First-principles data

α-cristobalite SiO2(101) with 4.9 single silanols per nm², bis(cyclopentadienyl)ruthenium adsorbed, 1.63 nm² cell
functional: r²SCAN+rVV10
closest Ru···H contact, Ru of the molecule to H of the surface: 2.63 Å
adsorbate net charge from Bader analysis: 0.06 e

clean (100) surface of TiN, reaction Ru(EtCp)(NC4H4) → C11H12NRu* + H* (by C-H scission, on the surface's metal atoms; Ru(EtCp)(NC4H4) = (ethylcyclopentadienyl)(pyrrolyl)ruthenium) at a full inhibitor layer of butanethiol (bound by BuSH → C4H9S* + ½ H2; 5.6 per nm²), less one molecule per cell,, 1.78 nm² cell
functional: optB88-vdW//r²SCAN+rVV10
remark: not checked against measurements; from a constrained structure, not a true saddle; the reference layer relaxed to a lower form
energy of the transition state with respect to the separated reactants: 3.84 eV
barrier height measured from the adsorbed state: 4.57 eV
change in transition-state energy due to the inhibitor (inhibited − uninhibited, most favorable site on each): 4.42 eV

amorphous HfO₂ with 6.7 OH/nm², tricarbonyl(trimethylenemethane)ruthenium adsorbed on a full inhibitor layer of butanethiol (bound by BuSH + OH* → C4H9S* + H2O; 3.3 per nm²), less one molecule per cell,, 1.19 nm² cell
functional: rev-vdW-DF2//r²SCAN+rVV10
remark: not checked against measurements; one patch of a glass that a learned potential made
energy of molecular adsorption, with negative values meaning bound: -0.59 eV

bare Ru(0001) surface, tris(tert-butoxy)(hydroxy)silane adsorbed on a full inhibitor layer of aniline (bound by aniline → C6H6N* + ½ H2; 1.9 per nm²), less one molecule per cell,, 1.57 nm² cell
functional: transition-state theory on rev-vdW-DF2//r²SCAN+rVV10
remark: not checked against measurements; with estimated vibrations
Arrhenius desorption activation energy of the intact molecule at 250 °C: 1.67 eV
log10 of the rate constant for non-dissociative desorption in s⁻¹ at 150 °C: -0.7
log10 of the rate constant for non-dissociative desorption in s⁻¹ at 250 °C: 3.2
log10 of the rate constant for non-dissociative desorption in s⁻¹ at 350 °C: 5.7